Within PBE, LiAsF6 (R-3) is found to have a cell volume per atom of 12.8 Å^3/atom.

titanium platinum silicide (TiPtSi) (F-43m) (-2.4% biaxial strain in the (001) plane) was studied in GW (G0W0 from PBEsol), where its calculated band gap E_g equals 1.16 eV.

strontium barium zirconium oxide (SrBaZr2O6) (Amm2) was studied in rigid-ion Morse (force field) (remark: doubtful), where its bulk modulus K equals 181 GPa.

Li2AgAl3O6 (C2/m) (-2.4% biaxial strain in the (001) plane, other dimensions held) was studied in PBE+D3(BJ), where its calculated E_g^dir equals 2.951 eV.